otherwise H-terminated GaN(0001), reaction In(CH3)3(g) + NH2* → NH(In(CH3)2)* + CH4(g) (exchange with a surface group; the two bonds swap partners) at a surface Ga atom, H on three top atoms in four, a neighbouring Ga bears H, 1.05 nm² cell
functional: r2SCAN+rVV10
remark: not checked against measurements; a higher saddle may lie on the way; the saddle covers only a later part of the step; the saddle covers only part of the step; the surface rearranged as it relaxed
reverse activation barrier with an intermediate as starting state: 0.76 eV